crystal  system  theory  remark  bare-substrate work function [eV]
clean aluminum (111) surface  ordered monolayer of the thiol C8H18S (R-SH → RS* + ½ H2, R = octyl), packing density 4.84 molecules/nm², 1 per supercell  rev-vdW-DF2  not checked against measurements  4.30